DFT results

With WC, we obtain for a (110) film of TiRu2Ge (about 8 Å thick, with Pb for the outermost Ge) an electronic DOS in a window of about ±0.2 eV centered on the Fermi energy of 0.627 states/eV per atom.

With PET-OMat-S (machine-learned potential), we obtain for Ga5P3Sb2 in Imm2 a ΔHf of -0.26 eV atom⁻¹.